* PbSi4C4Sn in Cm: r²SCAN density 5.858 g/cm³, mean distance to the nearest neighbour 2.005 Å, lattice constant a 11.32 Å, lattice constant b 3.259 Å, lattice constant c 8.387 Å, β of the conventional cell 117.0 °